N1 Sn1 Ti2 [P63/mmc]
functional: r2SCAN, for the best-conducting or the mean polarisation
remark: above a zero of ε1 at 2.84 eV that is too damped to count
energy of the lowest-lying plasmon mode for the most conducting or the mean polarization: 15.48 eV